DFT results

## TiIrCuAl (space group No. 216), Co atom occupying an Ir lattice site (CoIr), 1 in 8
HSE06 hybrid DFT results
density of states within about 0.4 eV of the Fermi energy: 0.555 states/eV per atom

## ZrSn2S2Se4 (space group No. 12)
rVV10 results
softest optical mode frequency at q = 0 (negative if unstable): 19.34 cm-1